Simulation summary

compound	space group	method	lattice constant a [Å]	lattice constant c [Å]	density [g/cm³]	mean distance to the nearest neighbour [Å]	mean spacing of the layers [Å]
InSbTe3	No. 160	PBE+D3(BJ)	4.281	29.16	6.669	2.984	9.719